| Formula | Space group | System | Theory | Remark | Result |
|---|---|---|---|---|---|
| lanthanum palladium aluminum silicide La2Pd4Al3Si | P-4m2 | (100) plane strained biaxially by +2.4% | r²SCAN | - | volume per atom 19.8 Å^3/atom |
| Sr2TaNO3 | Immm | (001) plane strained biaxially by +3% | RS-DDH | - | theoretical energy gap 1.86 eV |
| Pd3Se2 | Cmcm | - | vdW-DF3-opt2 | - | volume per atom 17.2 Å^3/atom |
| tetragonal WO3 | P4/nmm | sheared by +4.5% between the [100] and [001] axes | GLLB-SC | doubtful | directionally averaged hole effective mass (harmonic mean) 1.567 mₑ |